Simulation summary

Crystal	Symmetry	Case	Method	Remark	Result	experimental value
RuW7Si16O48	C2, #5	-	HSE06	-	density 5.32 g/cm³; energy above competing phases 176 meV/atom	-
BaSc2Te4	Pnma, #62	-	r²SCAN+rVV10	-	density 5.47 g/cm³; energy above competing phases -32 meV/atom; cohesive energy 4.60 eV/atom	-
(3 1 -1) MgZnGa surface	C2/m, #12	-	r2SCAN	-	work function 3.98 eV	-
KSCN	Pnma	-	r2SCAN	-	formation energy -0.51 eV/atom	KSCN (Pbcm): formation enthalpy = -200.2 kJ/mol (298 K)
RbPt2Se3	R-3m	-	r²SCAN+rVV10	-	shear modulus 17 GPa; Young's modulus 43 GPa	-
ZrNiAl	P-62m, #189	-	r2SCAN	-	bulk modulus 148 GPa	-
Pd2Zn	I4/mmm	-	r2SCAN	-	formation energy -0.47 eV/atom	-
Er4S3	R-3m	(01-18) surface	r2SCAN	-	adsorption energy of whole H2 in r2SCAN -0.15 eV	-
ilmenite-type zinc metatitanate	R-3, #148	-	r²SCAN+U	-	magnetic moment 0.00 μB/atom	-
BaAu2Sb2	P21/m, #11	-	r²SCAN, harmonic	-	lowest optical phonon at Γ (negative if imaginary) by r2SCAN 32 cm⁻¹; highest phonon at Γ without the LO shift by r2SCAN 154 cm⁻¹; lowest phonon among the waves that double the cell (negative if imaginary) by r2SCAN 22 cm⁻¹; most imaginary phonon (negative, or 0 if there is none) by r2SCAN 0 cm⁻¹; top of the phonon spectrum by r2SCAN 154 cm⁻¹; mean phonon frequency by r2SCAN 83 cm⁻¹	-
MgBeSn2As4	I-42m	(103) surface	r²SCAN+rVV10	-	surface energy 0.99 J/m2	-
HfMoO4	Cmmm, #65	-	r²SCAN+rVV10	the magnetic order is undecided	largest atomic moment 1.15 μB; magnetisation 0.33 T; lead of parallel spins over the best other order 2 meV per magnetic atom	-
ScSbS3	Pnma, #62	-	derived from HSE06, and from the study of doping limits (r²SCAN+rVV10, against HSE06's band edges)	-	span between the two doping limits 1.28 eV	-
Nd2Nb3Si4	Pnma, #62	-	r2SCAN	-	formation energy -0.78 eV/atom	-
Ca2PdIn3	Cm, #8	-	r2SCAN	-	bulk modulus 54 GPa	-
K3BiAs6Se12	P-3	(10-12) surface	r2SCAN	-	surface energy 0.21 J/m2	-